Simulation summary

## Ge2Sb2Se5 (Cm), +1.5% uniaxial strain along [100], other dimensions held
GW (G0W0 from HSE06) results
remark: doubtful
computed smallest direct gap: 0.329 eV

## rhombohedral In5Al3P4Sb4 (R3m, #160), -0.8% biaxial strain in the (0001) plane
HSEsol results
computed smallest direct gap: 0.246 eV
energy relative to the unstrained cell: 1.411 meV/atom
mean in-plane stress, positive in tension: -1.057 GPa